Calculated properties

Q: What does transition-state theory on r2SCAN+rVV10 give for H2 adsorbed on a-TiO2 slab with 4.1 OH per nm² following Mo(C6H6)2 → Mo(C6H6)(ads) + C6H6(g) (cell footprint 1.46 nm²) (remark: not checked against measurements; one patch of a glass that a learned potential made; the precursor's own reaction is doubtful)?
A: The Arrhenius activation energy of molecular desorption (250 °C) is 0.39 eV, the log10 of the prefactor of molecular desorption in s⁻¹ (250 °C) is 15.5, the log10 of the rate constant of molecular desorption in s⁻¹ (150 °C) is 10.8, the log10 of the rate constant of molecular desorption in s⁻¹ (250 °C) is 11.7, the log10 of the rate constant of molecular desorption in s⁻¹ (350 °C) is 12.3 and the log10 of the rate constant of molecular desorption in s⁻¹ (450 °C) is 12.8.

Task: estimate the transition-state theory on rev-vdW-DF2//r2SCAN+rVV10 result for MoCl5 adsorbed on (3 OH + 1 H2O) per 4 top Ga atoms on GaN(0001) (cell footprint 1.05 nm²) (remark: not checked against measurements; a lower, reacted state exists; includes a surface proton's move; the polar slab has an unscreened field; the slab has a lower form).
Answer: Arrhenius activation energy of molecular desorption (250 °C) 1.66 eV, log10 of the rate constant of molecular desorption in s⁻¹ (150 °C) 0.0, log10 of the rate constant of molecular desorption in s⁻¹ (250 °C) 3.8, log10 of the rate constant of molecular desorption in s⁻¹ (350 °C) 6.4 and log10 of the rate constant of molecular desorption in s⁻¹ (450 °C) 8.2

Task: estimate the transition-state theory on rev-vdW-DF2//r2SCAN+rVV10 result for MoO2Cl2 adsorbed on a full inhibitor layer of aniline (bound by aniline → C6H6N* + ½ H2; 4.3 per nm²), less one molecule per cell, on bare NiAl(110) slab (cell footprint 0.92 nm²) (remark: not checked against measurements; with estimated vibrations).
Answer: Arrhenius activation energy of molecular desorption (400 °C) 1.86 eV, log10 of the rate constant of molecular desorption in s⁻¹ (250 °C) 0.4, log10 of the rate constant of molecular desorption in s⁻¹ (400 °C) 4.5 and log10 of the rate constant of molecular desorption in s⁻¹ (550 °C) 7.0

Q: What does transition-state theory on ωB97M-V//r2SCAN+rVV10 give for H2 adsorbed on hydroxylated monoclinic ZrO2(-111), with 4.5 bridging OH per nm², carrying the product of O-H* + MoO2(acac)2 → O-MoO2(acac)* + Hacac (cell footprint 1.33 nm²) (remark: not checked against measurements)?
A: The Arrhenius activation energy of molecular desorption (250 °C) is 0.10 eV, the log10 of the rate constant of molecular desorption in s⁻¹ (150 °C) is 12.6, the log10 of the rate constant of molecular desorption in s⁻¹ (250 °C) is 12.8, the log10 of the rate constant of molecular desorption in s⁻¹ (350 °C) is 12.9 and the log10 of the rate constant of molecular desorption in s⁻¹ (450 °C) is 13.0.

Task: estimate the transition-state theory on ωB97M-V//r2SCAN+rVV10 result for acetone adsorbed on amorphous HfO2 surface with an OH density of 6.7 nm⁻² (cell footprint 1.19 nm²) (remark: not checked against measurements; one patch of a glass that a learned potential made).
Answer: Arrhenius activation energy of molecular desorption (250 °C) 1.00 eV, log10 of the rate constant of molecular desorption in s⁻¹ (150 °C) 5.3, log10 of the rate constant of molecular desorption in s⁻¹ (250 °C) 7.6, log10 of the rate constant of molecular desorption in s⁻¹ (350 °C) 9.1 and log10 of the rate constant of molecular desorption in s⁻¹ (450 °C) 10.2

Q: What does transition-state theory on optB88-vdW//r2SCAN+rVV10 give for MoCl5 adsorbed on a full inhibitor layer of pyridine (bound by pyridine → C5H4N* + ½ H2; 4.2 per nm²) on bare Pt(111) (1.67 nm² cell) (remark: not checked against measurements; each molecule is taken to wait as the bound ion; the adsorbed precursor is ionized, so this holds only at about one per cell; with estimated vibrations)?
A: The Arrhenius activation energy of molecular desorption (400 °C) is 2.00 eV, the log10 of the rate constant of molecular desorption in s⁻¹ (250 °C) is -2.4, the log10 of the rate constant of molecular desorption in s⁻¹ (400 °C) is 1.9 and the log10 of the rate constant of molecular desorption in s⁻¹ (550 °C) is 4.6.

Q: What does transition-state theory on HSE06-D3(BJ)//r2SCAN+rVV10 give for bis(ethylcyclopentadienyl)ruthenium adsorbed on a full inhibitor layer of 1,2-ethanedithiol (bound by ethanedithiol + NH2* → C2H5S2* + NH3; 3.4 per nm²), less one molecule per cell, on NH2/NH-terminated amorphous Si3N4 (4.3 NH2/nm², 4.3 NH/nm²) (cell footprint 1.16 nm²) (remark: not checked against measurements; one patch of a glass that a learned potential made; the reference layer relaxed to a lower form; the slab has a lower form; with estimated vibrations)?
A: The Arrhenius activation energy of molecular desorption (250 °C) is 0.82 eV, the log10 of the rate constant of molecular desorption in s⁻¹ (150 °C) is 8.5, the log10 of the rate constant of molecular desorption in s⁻¹ (250 °C) is 10.4 and the log10 of the rate constant of molecular desorption in s⁻¹ (350 °C) is 11.6.

Q: What does transition-state theory on rev-vdW-DF2//r2SCAN+rVV10 give for MoO2Br2 adsorbed on a full inhibitor layer of (dimethylamino)trimethylsilane (bound by SiMe3(NMe2) → SiC5H14N* + ½ H2; 2.0 per nm²), less one molecule per cell, on clean tungsten (110) surface (cell footprint 1.48 nm²) (remark: not checked against measurements; with estimated vibrations)?
A: The Arrhenius activation energy of molecular desorption (400 °C) is 4.56 eV, the log10 of the rate constant of molecular desorption in s⁻¹ (250 °C) is -24.9, the log10 of the rate constant of molecular desorption in s⁻¹ (400 °C) is -15.0 and the log10 of the rate constant of molecular desorption in s⁻¹ (550 °C) is -8.8.

Task: estimate the transition-state theory on optB88-vdW//r2SCAN+rVV10 result for MoO2Cl2 adsorbed on θ-TaN(0001), with a full layer of NH in the places of the next N (0.89 nm² cell) (remark: not checked against measurements; crowded by its periodic images; its electronic state is in doubt; the adsorbed molecule is an ion).
Answer: Arrhenius activation energy of molecular desorption (250 °C) 0.71 eV, log10 of the rate constant of molecular desorption in s⁻¹ (150 °C) 7.5, log10 of the rate constant of molecular desorption in s⁻¹ (250 °C) 9.1, log10 of the rate constant of molecular desorption in s⁻¹ (350 °C) 10.2 and log10 of the rate constant of molecular desorption in s⁻¹ (450 °C) 11.0

Q: What does transition-state theory on optB88-vdW//r2SCAN+rVV10 give for tetrakis(dimethylamido)hafnium adsorbed on a full inhibitor layer of aniline (bound by aniline → aniline*; 0.9 per nm²) on F-terminated amorphous Al2O3 (7.2 F nm⁻²) (cell footprint 1.11 nm²) (remark: not checked against measurements; one patch of a glass that a learned potential made; the slab has a lower form; with estimated vibrations)?
A: The Arrhenius activation energy of molecular desorption (250 °C) is 1.69 eV, the log10 of the rate constant of molecular desorption in s⁻¹ (150 °C) is 1.6, the log10 of the rate constant of molecular desorption in s⁻¹ (250 °C) is 5.4 and the log10 of the rate constant of molecular desorption in s⁻¹ (350 °C) is 8.0.

Q: What does transition-state theory on optB88-vdW//r2SCAN+rVV10 give for tetrakis(tert-butoxo)hafnium adsorbed on Ru(0001), with a quarter layer of O in hcp hollows (2×2) (1.76 nm² cell) (remark: not checked against measurements; includes a rearrangement of the surface)?
A: The Arrhenius activation energy of molecular desorption (250 °C) is 1.81 eV, the log10 of the rate constant of molecular desorption in s⁻¹ (150 °C) is 2.3, the log10 of the rate constant of molecular desorption in s⁻¹ (250 °C) is 6.5, the log10 of the rate constant of molecular desorption in s⁻¹ (350 °C) is 9.2 and the log10 of the rate constant of molecular desorption in s⁻¹ (450 °C) is 11.2.

Task: estimate the transition-state theory on r2SCAN+rVV10 result for Mo(CO)6 adsorbed on a full inhibitor layer of iodoethane (bound by EtI → C2H5* + I*; 1.7 per nm²), less one molecule per cell, on bare TiN(100) slab (cell footprint 1.78 nm²) (remark: not checked against measurements; its electronic state is in doubt; with estimated vibrations).
Answer: Arrhenius activation energy of molecular desorption (250 °C) 1.47 eV, log10 of the prefactor of molecular desorption in s⁻¹ (250 °C) 18.9, log10 of the rate constant of molecular desorption in s⁻¹ (150 °C) 1.3, log10 of the rate constant of molecular desorption in s⁻¹ (250 °C) 4.7 and log10 of the rate constant of molecular desorption in s⁻¹ (350 °C) 7.0

Task: estimate the transition-state theory on HSE06-D3(BJ)//r2SCAN+rVV10 result for MoCl5 adsorbed on a full inhibitor layer of butylphosphonic acid (bound by BuPO3H2 → PC4H10O3* + H*; 2.8 per nm²) on w-CoO(0001) with a bridging OH density of 5.7 × 10¹⁴ cm⁻² (Co native oxide model) (cell footprint 1.40 nm²) (remark: not checked against measurements; with estimated vibrations).
Answer: Arrhenius activation energy of molecular desorption (400 °C) 1.37 eV, log10 of the rate constant of molecular desorption in s⁻¹ (250 °C) 4.3, log10 of the rate constant of molecular desorption in s⁻¹ (400 °C) 7.3 and log10 of the rate constant of molecular desorption in s⁻¹ (550 °C) 9.1

Task: estimate the transition-state theory on optB88-vdW//r2SCAN+rVV10 result for MoCl5 adsorbed on amorphous Si2N2O with surface coverages of 1.7 nm⁻² for NH2, 3.4 nm⁻² for OH and 3.4 nm⁻² for NH (cell footprint 1.18 nm²) (remark: not checked against measurements; includes a surface proton's move; one patch of a glass that a learned potential made; the slab has a lower form).
Answer: Arrhenius activation energy of molecular desorption (250 °C) 1.36 eV, log10 of the rate constant of molecular desorption in s⁻¹ (150 °C) 2.5, log10 of the rate constant of molecular desorption in s⁻¹ (250 °C) 5.6, log10 of the rate constant of molecular desorption in s⁻¹ (350 °C) 7.7 and log10 of the rate constant of molecular desorption in s⁻¹ (450 °C) 9.2

Task: estimate the transition-state theory on optB88-vdW//r2SCAN+rVV10 result for HfCl4 adsorbed on a full inhibitor layer of butylsilane (bound by SiH3(nBu) → SiC4H11* + ½ H2; 6.1 per nm²), less one molecule per cell, on clean copper (111) surface (cell footprint 1.48 nm²) (remark: not checked against measurements; with estimated vibrations).
Answer: Arrhenius activation energy of molecular desorption (250 °C) 0.54 eV, log10 of the rate constant of molecular desorption in s⁻¹ (150 °C) 10.1, log10 of the rate constant of molecular desorption in s⁻¹ (250 °C) 11.3 and log10 of the rate constant of molecular desorption in s⁻¹ (350 °C) 12.1

Task: estimate the transition-state theory on optB88-vdW//r2SCAN+rVV10 result for tetrakis(ethylmethylamido)hafnium adsorbed on α-cristobalite SiO2(101) with 4.9 single silanols per nm² (1.63 nm² cell) (remark: not checked against measurements).
Answer: Arrhenius activation energy of molecular desorption (250 °C) 1.37 eV, log10 of the rate constant of molecular desorption in s⁻¹ (150 °C) 3.8, log10 of the rate constant of molecular desorption in s⁻¹ (250 °C) 6.9, log10 of the rate constant of molecular desorption in s⁻¹ (350 °C) 9.0 and log10 of the rate constant of molecular desorption in s⁻¹ (450 °C) 10.5

Q: What does transition-state theory on rev-vdW-DF2//r2SCAN+rVV10 give for bis(ethylcyclopentadienyl)ruthenium adsorbed on a full inhibitor layer of aniline (bound by aniline → aniline*; 1.3 per nm²), less one molecule per cell, on bare Ir(111) (1.59 nm² cell) (remark: not checked against measurements; with estimated vibrations)?
A: The Arrhenius activation energy of molecular desorption (250 °C) is 0.97 eV, the log10 of the rate constant of molecular desorption in s⁻¹ (150 °C) is 6.7, the log10 of the rate constant of molecular desorption in s⁻¹ (250 °C) is 8.9 and the log10 of the rate constant of molecular desorption in s⁻¹ (350 °C) is 10.4.

Task: estimate the transition-state theory on r2SCAN+rVV10 result for HfCl4 adsorbed on a full inhibitor layer of bis(dimethylamino)dimethylsilane (bound by SiMe2(NMe2)2 + H* → SiC4H12N* + C2H7N; 1.4 per nm²), less one molecule per cell, on Cu2O(100) model of the Cu native oxide, with 5.6 bridging OH sites per nm² (cell footprint 1.43 nm²) (remark: not checked against measurements; with estimated vibrations).
Answer: Arrhenius activation energy of molecular desorption (250 °C) 1.86 eV, log10 of the prefactor of molecular desorption in s⁻¹ (250 °C) 17.1, log10 of the rate constant of molecular desorption in s⁻¹ (150 °C) -5.1, log10 of the rate constant of molecular desorption in s⁻¹ (250 °C) -0.8 and log10 of the rate constant of molecular desorption in s⁻¹ (350 °C) 2.0

Q: What does transition-state theory on ωB97M-V//r2SCAN+rVV10 give for H2 adsorbed on amorphous WO3 with 4.1 OH per nm² (a model of tungsten's native oxide), carrying the product of O-H* + Ru(dmbd)(CO)3 → O-Ru(CO)3(dmbd·H)* (1.46 nm² cell) (remark: not checked against measurements; one patch of a glass that a learned potential made)?
A: The Arrhenius activation energy of molecular desorption (250 °C) is 0.02 eV, the log10 of the rate constant of molecular desorption in s⁻¹ (150 °C) is 12.9, the log10 of the rate constant of molecular desorption in s⁻¹ (250 °C) is 12.9, the log10 of the rate constant of molecular desorption in s⁻¹ (350 °C) is 13.0 and the log10 of the rate constant of molecular desorption in s⁻¹ (450 °C) is 13.0.

Task: estimate the transition-state theory on optB88-vdW//r2SCAN+rVV10 result for (dimethylamino)trimethylsilane adsorbed on bare β-Mo2N(001) (cell footprint 1.44 nm²) (remark: not checked against measurements; its electronic state is in doubt; r2SCAN+rVV10's magnetism here may be an artefact; the slab has a lower form).
Answer: Arrhenius activation energy of molecular desorption (250 °C) 1.36 eV, log10 of the rate constant of molecular desorption in s⁻¹ (150 °C) 3.4, log10 of the rate constant of molecular desorption in s⁻¹ (250 °C) 6.6, log10 of the rate constant of molecular desorption in s⁻¹ (350 °C) 8.7 and log10 of the rate constant of molecular desorption in s⁻¹ (450 °C) 10.1

Task: estimate the transition-state theory on optB88-vdW//r2SCAN+rVV10 result for MoCl5 adsorbed on a full inhibitor layer of butanethiol (bound by BuSH → C4H9S* + ½ H2; 7.0 per nm²), less one molecule per cell, on bare Rh(111) (0.99 nm² cell) (remark: not checked against measurements; each molecule is taken to wait as the bound ion; its electronic state is in doubt; r2SCAN+rVV10's magnetism here may be an artefact; the adsorbed precursor is ionized, so this holds only at about one per cell; the reference layer relaxed to a lower form; with estimated vibrations).
Answer: Arrhenius activation energy of molecular desorption (400 °C) 1.27 eV, log10 of the rate constant of molecular desorption in s⁻¹ (250 °C) 4.6, log10 of the rate constant of molecular desorption in s⁻¹ (400 °C) 7.3 and log10 of the rate constant of molecular desorption in s⁻¹ (550 °C) 9.0

Q: What does transition-state theory on r2SCAN+rVV10 give for tris(tert-butoxy)(hydroxy)silane adsorbed on a full inhibitor layer of (dimethylamino)trimethylsilane (bound by SiMe3(NMe2) → SiC5H14N* + ½ H2; 2.0 per nm²), less one molecule per cell, on bare Mo(110) (1.54 nm² cell) (remark: not checked against measurements; with estimated vibrations)?
A: The Arrhenius activation energy of molecular desorption (250 °C) is 1.35 eV, the log10 of the prefactor of molecular desorption in s⁻¹ (250 °C) is 20.6, the log10 of the rate constant of molecular desorption in s⁻¹ (150 °C) is 4.4, the log10 of the rate constant of molecular desorption in s⁻¹ (250 °C) is 7.5 and the log10 of the rate constant of molecular desorption in s⁻¹ (350 °C) is 9.6.

Task: estimate the transition-state theory on r2SCAN+rVV10 result for HfCl4 adsorbed on hydroxylated rutile SnO2 (110) slab with 4.7 terminal OH/nm² and 4.7 bridging OH/nm² (cell footprint 1.29 nm²) (remark: not checked against measurements; sensitive to the slab's thickness).
Answer: Arrhenius activation energy of molecular desorption (250 °C) 1.82 eV, log10 of the prefactor of molecular desorption in s⁻¹ (250 °C) 16.8, log10 of the rate constant of molecular desorption in s⁻¹ (150 °C) -4.9, log10 of the rate constant of molecular desorption in s⁻¹ (250 °C) -0.7, log10 of the rate constant of molecular desorption in s⁻¹ (350 °C) 2.0 and log10 of the rate constant of molecular desorption in s⁻¹ (450 °C) 4.0